Calculated properties

| formula | symmetry | method | result | observed |
|---|---|---|---|---|
| MoRu2RhAl2 | P4mm | PET-OMat-S (machine-learned potential) | arithmetic mean of the Voigt and Reuss shear moduli 99.04 GPa; Young's modulus (Voigt–Reuss–Hill average) 257.8 GPa; elastic constant C11 328.0 GPa; elastic constant C12 127.5 GPa; elastic constant C13 189.1 GPa; elastic constant C33 282.0 GPa | - |
| Ca2TlIO6 | R3 | MACE-MPA-0 (machine-learned potential) | arithmetic mean of the Voigt and Reuss shear moduli 28.34 GPa; Young's modulus (Voigt–Reuss–Hill average) 76.04 GPa; elastic constant C11 125.7 GPa; elastic constant C12 67.92 GPa; elastic constant C13 56.82 GPa; elastic constant C33 109.2 GPa | - |
| Li2ZnSiTe4 | I-42m | PET-OMAD-S (machine-learned potential) | arithmetic mean of the Voigt and Reuss shear moduli 11.83 GPa; Young's modulus (Voigt–Reuss–Hill average) 31.32 GPa; elastic constant C11 45.52 GPa; elastic constant C12 27.06 GPa; elastic constant C13 23.52 GPa; elastic constant C33 33.36 GPa | - |
| SrGeTa2O8 | C2/m | CHGNet 0.3.0 (machine-learned potential) | arithmetic mean of the Voigt and Reuss shear moduli 16.23 GPa; Young's modulus (Voigt–Reuss–Hill average) 43.08 GPa; νH 0.327; aggregate compressional wave velocity VP 3.318 km s⁻¹; S-wave velocity of the polycrystalline material 1.683 km s⁻¹; Debye temperature (elastic) 224.3 K | - |
| Hg3Zn3Se4Te2 | Cm | PET-OMat-S+D3(BJ) (machine-learned potential) | arithmetic mean of the Voigt and Reuss shear moduli 16.92 GPa; Young's modulus (Voigt–Reuss–Hill average) 45.53 GPa; νH 0.346; aggregate compressional wave velocity VP 3.248 km s⁻¹; S-wave velocity of the polycrystalline material 1.577 km s⁻¹; Debye temperature (elastic) 174.0 K | - |
| NaLiCdSnS3Se | P1 | DFT (PBEsol) | arithmetic mean of the Voigt and Reuss shear moduli 10.45 GPa; Young's modulus (Voigt–Reuss–Hill average) 28.58 GPa; ω_max(Γ) of the simulation cell 343.6 cm-1; enthalpy of mixing ΔH_mix from the Cm end members Li2CdSnS3Se and Na2CdSnS3Se 10.37 meV/atom; νH 0.367; aggregate compressional wave velocity VP 3.718 km s⁻¹ | - |
| ordered Mg0.25Cd0.75 | Pm-3m | PET-OMAD-S (machine-learned potential) | arithmetic mean of the Voigt and Reuss shear moduli 10.30 GPa; Young's modulus (Voigt–Reuss–Hill average) 29.03 GPa; elastic constant C11 75.27 GPa; elastic constant C12 41.64 GPa; elastic constant C44 7.34 GPa; νH 0.408 | Mg0.25Cd0.75 (P63/mmc): shear modulus 11 GPa (Voigt average from measured stiffnesses) |
| WMoPt2 | Pmmm | PET-OMat-S (machine-learned potential) | arithmetic mean of the Voigt and Reuss shear moduli 137.8 GPa; Young's modulus (Voigt–Reuss–Hill average) 353.7 GPa; νH 0.283; aggregate compressional wave velocity VP 5.035 km s⁻¹; S-wave velocity of the polycrystalline material 2.769 km s⁻¹; Debye temperature (elastic) 368.7 K | - |
| Ba2AlNbO6 | Fm-3m | PET-OMat-S (machine-learned potential) | arithmetic mean of the Voigt and Reuss shear moduli 89.50 GPa; Young's modulus (Voigt–Reuss–Hill average) 225.9 GPa; elastic constant C11 236.8 GPa; elastic constant C12 118.7 GPa; elastic constant C44 118.2 GPa; ω_max(Γ) of the simulation cell 723.3 cm-1 | - |
| CaSnPbTe3 | Imm2 | PET-OMAD-S (machine-learned potential) | arithmetic mean of the Voigt and Reuss shear moduli 21.59 GPa; Young's modulus (Voigt–Reuss–Hill average) 54.78 GPa; νH 0.269; aggregate compressional wave velocity VP 3.258 km s⁻¹; S-wave velocity of the polycrystalline material 1.833 km s⁻¹; Debye temperature (elastic) 190.8 K | - |
| Nb2W3Al | R-3m | PET-OMat-S (machine-learned potential) | arithmetic mean of the Voigt and Reuss shear moduli 101.3 GPa; Young's modulus (Voigt–Reuss–Hill average) 262.1 GPa; elastic constant C11 376.2 GPa; elastic constant C12 166.5 GPa; elastic constant C13 121.5 GPa; elastic constant C33 341.3 GPa | - |
| Y2Ag2TeSe3 | Cm | PET-MAD-S 1.6 (machine-learned potential) | arithmetic mean of the Voigt and Reuss shear moduli 24.96 GPa; Young's modulus (Voigt–Reuss–Hill average) 64.45 GPa; ω_max(Γ) of the simulation cell 192.6 cm-1; enthalpy of mixing ΔH_mix from the P-421m end members YAgSe2 and YAgTe2 8.755 meV/atom; νH 0.291; aggregate compressional wave velocity VP 3.726 km s⁻¹ | - |
| Be4IrTl | F-43m | PET-OMAD-S (machine-learned potential) | arithmetic mean of the Voigt and Reuss shear moduli 74.66 GPa; Young's modulus (Voigt–Reuss–Hill average) 193.6 GPa; elastic constant C11 264.5 GPa; elastic constant C12 105.5 GPa; elastic constant C44 71.59 GPa; νH 0.296 | - |
| MgCd3S2Se2 | R-3m | PET-OMAD-S (machine-learned potential) | arithmetic mean of the Voigt and Reuss shear moduli 35.04 GPa; Young's modulus (Voigt–Reuss–Hill average) 90.58 GPa; elastic constant C11 116.7 GPa; elastic constant C12 48.17 GPa; elastic constant C13 52.27 GPa; elastic constant C33 116.9 GPa | - |
| PbCdSn2S4 | C2/m | PET-OMat-S (machine-learned potential) | arithmetic mean of the Voigt and Reuss shear moduli 18.52 GPa; Young's modulus (Voigt–Reuss–Hill average) 46.92 GPa; νH 0.267; aggregate compressional wave velocity VP 3.192 km s⁻¹; S-wave velocity of the polycrystalline material 1.801 km s⁻¹; Debye temperature (elastic) 204.2 K | - |
| Ga5P3AsSb | R3m | PET-MAD-S 1.6 (machine-learned potential) | arithmetic mean of the Voigt and Reuss shear moduli 42.22 GPa; Young's modulus (Voigt–Reuss–Hill average) 104.9 GPa; elastic constant C11 128.8 GPa; elastic constant C12 39.67 GPa; elastic constant C13 32.12 GPa; elastic constant C33 146.1 GPa | - |
| HfZrSi | P4/nmm | PET-OMat-S (machine-learned potential) | arithmetic mean of the Voigt and Reuss shear moduli 39.12 GPa; Young's modulus (Voigt–Reuss–Hill average) 106.2 GPa; elastic constant C11 146.9 GPa; elastic constant C12 136.7 GPa; elastic constant C13 75.87 GPa; elastic constant C33 252.0 GPa | - |
| AgCu2Sn | Ama2 | PET-MAD-S 1.6 (machine-learned potential) | arithmetic mean of the Voigt and Reuss shear moduli 29.81 GPa; Young's modulus (Voigt–Reuss–Hill average) 81.39 GPa; νH 0.365; aggregate compressional wave velocity VP 3.885 km s⁻¹; S-wave velocity of the polycrystalline material 1.791 km s⁻¹; Debye temperature (elastic) 239.4 K | - |
| KCu3O2 | P2 | MACE-MPA-0 (machine-learned potential) | arithmetic mean of the Voigt and Reuss shear moduli 12.30 GPa; Young's modulus (Voigt–Reuss–Hill average) 34.02 GPa; νH 0.383; aggregate compressional wave velocity VP 3.845 km s⁻¹; S-wave velocity of the polycrystalline material 1.673 km s⁻¹; Debye temperature (elastic) 221.1 K | - |
| MgCdAg2Sc2Te6 | P1 | PET-OMat-S (machine-learned potential) | arithmetic mean of the Voigt and Reuss shear moduli 6.06 GPa; Young's modulus (Voigt–Reuss–Hill average) 17.20 GPa; ω_max(Γ) of the simulation cell 241.5 cm-1; enthalpy of mixing ΔH_mix from the Cm end members MgAgScTe3 and CdAgScTe3 0.157 meV/atom; νH 0.419; aggregate compressional wave velocity VP 3.020 km s⁻¹ | - |
| Ge4SnC3 | P3m1 | MACE-MPA-0 (machine-learned potential) | arithmetic mean of the Voigt and Reuss shear moduli 32.02 GPa; Young's modulus (Voigt–Reuss–Hill average) 83.94 GPa; elastic constant C11 111.7 GPa; elastic constant C12 50.85 GPa; elastic constant C13 47.60 GPa; elastic constant C33 155.8 GPa | - |
| Rb4Pd2AsP3 | Pm | DFT (PBEsol) | arithmetic mean of the Voigt and Reuss shear moduli 11.98 GPa; Young's modulus (Voigt–Reuss–Hill average) 30.56 GPa; ω_max(Γ) of the simulation cell 479.5 cm-1; enthalpy of mixing ΔH_mix from the Cmcm end members Rb2PdP2 and Rb2PdAs2 2.543 meV/atom; νH 0.275; aggregate compressional wave velocity VP 3.029 km s⁻¹ | - |
| ordered CaSe0.25Te0.75 | R3m | PET-OMat-S (machine-learned potential) | arithmetic mean of the Voigt and Reuss shear moduli 3.83 GPa; Young's modulus (Voigt–Reuss–Hill average) 10.96 GPa; elastic constant C11 33.79 GPa; elastic constant C12 23.66 GPa; elastic constant C13 21.10 GPa; elastic constant C33 38.18 GPa | - |
| ordered PdIn0.5Ga0.5 | P4/mmm | MACE-MPA-0 (machine-learned potential) | arithmetic mean of the Voigt and Reuss shear moduli 23.60 GPa; Young's modulus (Voigt–Reuss–Hill average) 65.98 GPa; elastic constant C11 128.7 GPa; elastic constant C12 104.0 GPa; elastic constant C13 96.21 GPa; elastic constant C33 123.0 GPa | - |